Calculated properties

amorphous mixed oxide of indium, gallium and zinc in the atomic proportions 2:1:3, Zn atom (neighbours O at 1.93, 2.09 and 2.12 Å; H at 1.62 Å; nearest metal Zn at 2.94 Å; 1.62 Å from the defect) at an O vacancy holding two H (charge 0; as two H on metals; the missing O was bonded to 1 In, 1 Ga and 2 Zn; nearest metals Ga at 1.9 Å, Zn at 2.1 Å, Zn at 2.1 Å, In at 2.4 Å and Zn at 3.3 Å) / r2SCAN (remark: such values missed their lab check; a learned potential made the glass) / quadrupole coupling C_Q of ⁶⁷Zn: -27.0 MHz / field-gradient asymmetry η: 0.27
amorphous In-Ga-Zn oxide (In:Ga:Zn = 2:1:2), Zn atom (bonded to 4 O; 3.76 Å from the defect) at an O vacancy (charge 0; the missing O was bonded to 2 Ga and 1 Zn; nearest metals Ga at 1.4 Å, Ga at 1.7 Å, Zn at 2.0 Å, Zn at 3.0 Å and In at 3.2 Å) / HSE06 on r²SCAN geometries (remark: such values missed their lab check; a learned potential made the glass) / quadrupole coupling C_Q of ⁶⁷Zn: -22.8 MHz
amorphous mixed oxide of indium, gallium and zinc in the atomic proportions 5:1:6, Zn atom (bonded to 4 O; to 5 O without the defect; 2.31 Å from the defect) at interstitial H (charge -1; as a hydroxyl; nearest metals Zn at 2.3 Å, Zn at 2.4 Å, In at 2.7 Å, In at 2.7 Å and In at 3.1 Å) / HSE06 on r²SCAN geometries (remark: such values missed their lab check; a learned potential made the glass; metals trap two of the electrons, and in HSE06 such forms are almost never as stable as charge +1; includes a lasting rearrangement of the glass) / quadrupole coupling C_Q of ⁶⁷Zn: 24.1 MHz
amorphous InGaZnO4, Zn atom (bonded to 4 O; 3.68 Å from the defect) at interstitial H (charge -1; as a hydroxyl; nearest metals Zn at 2.2 Å, Ga at 2.4 Å, Ga at 2.6 Å, In at 2.7 Å and Ga at 3.1 Å) / HSE06 on r²SCAN geometries (remark: such values missed their lab check; a learned potential made the glass; the structure isn't a minimum in HSE06; metals trap two of the electrons, and in HSE06 such forms are almost never as stable as charge +1; includes a lasting rearrangement of the glass) / quadrupole coupling C_Q of ⁶⁷Zn: -12.9 MHz
amorphous In-Ga-Zn oxide (In:Ga:Zn = 2:1:1), Zn atom (bonded to 4 O; 3.67 Å from the defect) at interstitial H (charge +1; as a hydroxyl; nearest metals In at 2.6 Å, In at 2.8 Å, Ga at 2.8 Å, In at 2.9 Å and Ga at 3.1 Å) / LAK on r²SCAN geometries (remark: such values missed their lab check; a learned potential made the glass) / quadrupole coupling C_Q of ⁶⁷Zn: -20.7 MHz
amorphous In-Zn oxide (In:Zn = 1:3), Zn atom (bonded to 5 O at 1.95 to 2.20 Å), defect-free, quenched sample 3 / r2SCAN (remark: such values missed their lab check; a learned potential made the glass) / quadrupole coupling C_Q of ⁶⁷Zn: -17.8 MHz / field-gradient asymmetry η: 0.36
amorphous In-Ga-Zn oxide (In:Ga:Zn = 1:1:4), Zn atom (bonded to 5 O; 2.80 Å from the defect) at interstitial H (charge -1; as a hydroxyl; nearest metals Ga at 2.5 Å, In at 2.5 Å, In at 2.6 Å, In at 2.7 Å and Zn at 2.8 Å) / HSE06 on r²SCAN geometries (remark: such values missed their lab check; a learned potential made the glass; it may ionize in a larger cell; metals trap two of the electrons, and in HSE06 such forms are almost never as stable as charge +1; includes a lasting rearrangement of the glass) / quadrupole coupling C_Q of ⁶⁷Zn: 9.1 MHz
amorphous Ga-Zn oxide (Ga:Zn = 1:5), Zn atom (bonded to 4 O; 3.69 Å from the defect) at an O vacancy holding one H (charge +1; as H on metal; the missing O was bonded to 4 Zn; nearest metals Zn at 1.7 Å, Zn at 2.1 Å, Zn at 2.7 Å, Zn at 2.7 Å and Ga at 3.2 Å) / r2SCAN (remark: such values missed their lab check; a learned potential made the glass) / quadrupole coupling C_Q of ⁶⁷Zn: -19.6 MHz / field-gradient asymmetry η: 0.60
amorphous mixed oxide of indium, gallium and zinc in the atomic proportions 1:3:2, Zn atom (bonded to 5 O; 3.39 Å from the defect) at an O vacancy (charge 0; the missing O was bonded to 1 In and 3 Ga; nearest metals Ga at 1.4 Å, Ga at 1.5 Å, Ga at 2.4 Å, In at 2.4 Å and Ga at 3.2 Å) / HSE06 on r²SCAN geometries (remark: such values missed their lab check; a learned potential made the glass) / quadrupole coupling C_Q of ⁶⁷Zn: -18.0 MHz
amorphous indium-zinc oxide (1:5 In:Zn), Zn atom (with a share of the trapped electrons; neighbours O at 1.95 and 2.00 Å; nearest metal Zn at 2.42 Å; 1.94 Å from the defect) at an O vacancy holding one H (charge -1; as H on metal; the missing O was bonded to 4 Zn; nearest metals Zn at 1.8 Å, Zn at 1.9 Å, Zn at 2.2 Å, Zn at 2.8 Å and Zn at 3.4 Å) / HSE06 on r²SCAN geometries (remark: such values missed their lab check; a learned potential made the glass; it may ionize in a larger cell; metals trap two of the electrons, and in HSE06 such forms are almost never as stable as charge +1) / quadrupole coupling C_Q of ⁶⁷Zn: 40.4 MHz / field-gradient asymmetry η: 0.40
amorphous indium-zinc oxide (1:1 In:Zn), Zn atom (bonded to 5 O; to 4 O without the defect; 2.87 Å from the defect) at interstitial H (charge +1; as a hydroxyl; nearest metals Zn at 2.4 Å, In at 2.5 Å, Zn at 2.6 Å, In at 2.7 Å and Zn at 2.7 Å) / HSE06 on r²SCAN geometries (remark: such values missed their lab check; a learned potential made the glass; includes a lasting rearrangement of the glass) / quadrupole coupling C_Q of ⁶⁷Zn: -9.4 MHz
amorphous Ga-Zn oxide (Ga:Zn = 1:2), Zn atom (neighbours O at 1.93, 2.00 and 2.01 Å; H at 1.65 Å; nearest metal Zn at 2.66 Å; 1.65 Å from the defect) at an O vacancy holding one H (charge -1; as H on metal; the missing O was bonded to 2 Ga and 1 Zn; nearest metals Ga at 1.6 Å, Ga at 1.7 Å, Zn at 2.1 Å, Zn at 2.6 Å and Zn at 3.5 Å) / r2SCAN (remark: such values missed their lab check; a learned potential made the glass; metals trap two of the electrons, and in HSE06 such forms are almost never as stable as charge +1) / quadrupole coupling C_Q of ⁶⁷Zn: 19.4 MHz / field-gradient asymmetry η: 0.57